DFT (PBEsol) run on LiCa3YMg3SeS7 (space group #160) finished: E_f = -1.82 eV atom⁻¹
r²SCAN+rVV10 run on Mg2ZrTe4 (space group P2/m) finished: E_f = -0.97 eV atom⁻¹